Simulation summary

O vacancy in the interface region of SiO$_2$ on Si(001), model 3, 5.6 Å deep in the a-SiO$_2$ layer measured from interface 1, bonded to 2 Si by HSE06 (remark: one site in one model; this method missed its lab check) => isotropic Si-29 hyperfine coupling of the atom with the most spin (charge state +1) -1127.7 MHz
an O vacancy with added 2 H near the interface of Si4O5N2 on Si(001), 0.3 Å into the amorphous Si4O5N2 from interface 1 by HSE06 (remark: one site in one model; the passivant doesn't stay bonded at the defect; this method missed its lab check) => isotropic Si-29 hyperfine coupling of the atom with the most spin (charge state +1) -619.6 MHz
a Si dangling bond (backed by two Si and one O) near the interface of HfSiO4 on Si(001), 0.7 Å into the Si from interface 1, the upper (001) face of Si against HfSiO4 by HSE06 (remark: one site in one model; this method missed its lab check) => isotropic Si-29 hyperfine coupling of the atom with the most spin (charge state 0) -412.3 MHz
Si_C near the interface of SiO$_2$ with the polar (0001) and (000-1) faces of 4H-SiC, depth 0.4 Å in 4H-SiC from interface 2, C-face (000$\bar{1}$) 4H-SiC/SiO$_2$, 4-fold Si-coordinated site by HSE06 (remark: one site in one model; this method missed its lab check) => isotropic Si-29 hyperfine coupling of the atom with the most spin (charge state +1) -16.7 MHz
Si vacancy near the interface of HfO2/SiO2 on Si0.75Ge0.25(001) strained to Si, 1.7 Å into the Si0.75Ge0.25 from interface 1, the upper (001) face of Si0.75Ge0.25 against SiO2, at a site bonded to 1 Ge + 3 Si by HSE06 (remark: one site in one model; this method missed its lab check) => isotropic Si-29 hyperfine coupling of the atom with the most spin (charge state -1) -468.1 MHz